Calculated properties

crystal	method	remark	result
amorphous Si₀.₅₅Y₀.₂₃Sr₀.₂₂O₀.₉₂N₀.₅	DFT (r2SCAN)	a learned potential made the glass	theoretical Eg including tail states 3.294 eV
amorphous Al₀.₅₁Si₀.₄₉O₁.₁N₀.₄₃	hybrid DFT (HSE06)	a learned potential made the glass	theoretical Eg including tail states 4.392 eV
glassy Si0.83Sc0.09Ti0.08O1.702N0.168	hybrid DFT (HSE06)	a learned potential made the glass	theoretical Eg including tail states 3.916 eV
amorphous Si₀.₆₄Al₀.₃₆O₁.₁₇N₀.₄₃	hybrid DFT (HSE06)	a learned potential made the glass	theoretical Eg including tail states 4.513 eV
amorphous Si₀.₈Y₀.₁₅Al₀.₀₅O₁.₃₁N₀.₃₉	hybrid DFT (HSE06)	a learned potential made the glass	theoretical Eg including tail states 4.739 eV
amorphous Al₂₀La₂₀O₆₀	DFT (r2SCAN)	a learned potential made the glass	theoretical gap including band-tail states 4.18 eV
amorphous Si₀.₈Mg₀.₂O₀.₉₆N₀.₅₆	hybrid DFT (HSE06)	a learned potential made the glass	theoretical Eg including tail states 4.365 eV
amorphous Si38Al34Y28 oxynitride with 31% N	DFT (r2SCAN)	a learned potential made the glass	theoretical Eg including tail states 3.440 eV
amorphous SiO₂–La₂O₃–TiO₂ (63.4 mol% SiO₂, 24.2 mol% La₂O₃, 12.4 mol% TiO₂)	hybrid DFT (HSE06)	a learned potential made the glass	theoretical Eg including tail states 4.927 eV
amorphous Mg₀.₅Si₀.₅O₀.₈₁N₀.₄₆	hybrid DFT (HSE06)	a learned potential made the glass	theoretical Eg including tail states 4.053 eV
amorphous SiO₂–Al₂O₃–TiO₂ (65.4 mol% SiO₂, 28.2 mol% Al₂O₃, 6.4 mol% TiO₂)	hybrid DFT (HSE06)	a learned potential made the glass	theoretical Eg including tail states 4.582 eV
amorphous SiO₂–SrO–La₂O₃–MgO (51.9 mol% SiO₂, 31.7 mol% SrO, 5.8 mol% La₂O₃, 10.6 mol% MgO)	hybrid DFT (HSE06)	a learned potential made the glass	theoretical Eg including tail states 5.474 eV